First-principles data

We ran HSE03 on a neutral O interstitial in Ag4Cu3 (I4mm) (35-atom cell) and found that its density of states within about 0.4 eV of the Fermi level is 0.218 states/eV per atom.

When a Bi-for-Sb substitution (Bi$_\text{Sb}$) (site 5 of 5) in ordered GaAs$_{0.375}$Sb$_{0.625}$ (No. 1) (1 out of 10) is calculated with N12, the density of states within about 0.4 eV of the Fermi level is 0.055 states/eV per atom.

When Au substituting for Pd (site 2 of 3) in La2Pd4BiSb3 (P-4m2) (1 in 16) is calculated with PBEsol, the density of states within about 0.4 eV of the Fermi level is 0.419 states/eV per atom.

We ran HSE06 on a Cu-for-Au substitution (Cu$_\text{Au}$) in PdAuSn (No. 107) (1 out of 9) and found that its density of states within about 0.4 eV of the Fermi level is 0.299 states/eV per atom.

When the neutral Cd vacancy (V$_\text{Cd}$) in Pb$_2$CdSnTe$_4$ (No. 99) (32-site supercell) is calculated with HSE06, the density of states within about 0.4 eV of the Fermi level is 0.345 states/eV per atom.

When an Ag-for-Cu substitution (Ag$_\text{Cu}$) (site 1 of 2) in Hf$_2$Cu$_3$Ga (No. 69) (Ag doping level: 16.7%) is calculated with LDA, the density of states within about 0.4 eV of the Fermi level is 0.690 states/eV per atom.

We ran PBEsol on a Pb-for-Ge substitution (Pb$_\text{Ge}$) in Cu$_2$GeTe$_3$ (No. 9) (1 out of 6) and found that its density of states within about 0.4 eV of the Fermi level is 0.306 states/eV per atom.

When the neutral Hf vacancy (V$_\text{Hf}$) in HfPt$_2$Si$_2$ (No. 139) (25-site supercell) is calculated with TPSS, the density of states within about 0.4 eV of the Fermi level is 0.528 states/eV per atom.

We ran SCAN+rVV10 on a neutral Au vacancy in AuIn (P21/m) (24-atom cell) and found that its density of states within about 0.4 eV of the Fermi level is 0.312 states/eV per atom.

When a Li-for-Ni substitution (Li$_\text{Ni}$) in NbIrNiZn (No. 119) (1 out of 8) is calculated with PBEsol (remark: doubtful: the average over energy may be far from the value at the Fermi level itself, and can even change the other way), the density of states within about 0.4 eV of the Fermi level is 0.535 states/eV per atom.

We ran HSE06 on a neutral Mg-on-In antisite (Mg$_\text{In}$) (3-fold site) in Mg$_2$La$_3$In$_4$ (No. 12) (36-site supercell) and found that its density of states within about 0.4 eV of the Fermi level is 0.504 states/eV per atom.

We ran HISS on a neutral La-on-Pt antisite (La$_\text{Pt}$) in La$_3$Pt$_2$Si$_4$ (No. 12) (27-site supercell) and found that its density of states within about 0.4 eV of the Fermi level is 0.401 states/eV per atom.

When a neutral Ga-on-Au antisite (Ga$_\text{Au}$) (9-fold site) in Au$_8$Ag$_3$Ga$_2$ (No. 65) (26-site supercell) is calculated with r2SCAN, the density of states within about 0.4 eV of the Fermi level is 0.315 states/eV per atom.

We ran PBEsol on a Ni-for-Ir substitution (Ni$_\text{Ir}$) (next to 12 Ir) in RuIr$_7$ (No. 225) (1 out of 28) and found that its density of states within about 0.4 eV of the Fermi level is 0.963 states/eV per atom.

We ran SG4 on a neutral Zn-on-Ag antisite (Zn$_\text{Ag}$) in Ag$_3$Zn$_3$In (No. 176) (28-site supercell) (remark: doubtful) and found that its density of states within about 0.4 eV of the Fermi level is 0.235 states/eV per atom.

We ran HISS on the neutral Te vacancy (V$_\text{Te}$) (site 1 of 3) in Mo$_2$Re$_2$S$_5$Te$_3$ (No. 6) (48-site supercell) (remark: doubtful: the cells may differ in a second way, such as a distortion that only some of them made, so their differences needn't come from the stated change) and found that its density of states within about 0.4 eV of the Fermi level is 0.158 states/eV per atom.

We ran HISS on NbCrCo (No. 38) and found that its density of states within about 0.4 eV of the Fermi level is 0.674 states/eV per atom.

We ran optB88-vdW on PtB (No. 166) (remark: doubtful) and found that its density of states within about 0.4 eV of the Fermi level is 0.233 states/eV per atom.

When a W-for-Ti substitution (W$_\text{Ti}$) (site 2 of 2) in TiTaC$_2$ (No. 10) (1 out of 6) is calculated with r2SCAN, the density of states within about 0.4 eV of the Fermi level is 0.307 states/eV per atom.

We ran r2SCAN on Co substituting for Ni (next to 3 Al, 1 Cu, 3 Ni and 4 Ti) in Ti2Ni3CuAl2 (P3m1) (1 in 12) and found that its density of states within about 0.4 eV of the Fermi level is 0.545 states/eV per atom.

We ran PBEsol on ordered Sr$_{0.5}$Ca$_{0.5}$Bi$_3$ (No. 123) and found that its density of states within about 0.4 eV of the Fermi level is 0.516 states/eV per atom.

When BaAg$_2$Ga$_3$ (No. 191) is calculated with HSE12s, the density of states within about 0.4 eV of the Fermi level is 0.348 states/eV per atom.

When a neutral Ge vacancy in BaRu2Ge2 (Fddd) (30-atom cell) is calculated with r2SCAN, the density of states within about 0.4 eV of the Fermi level is 0.438 states/eV per atom.

When a neutral Cu vacancy in PtCu (I41/amd) (32-atom cell) is calculated with r2SCAN, the density of states within about 0.4 eV of the Fermi level is 0.844 states/eV per atom.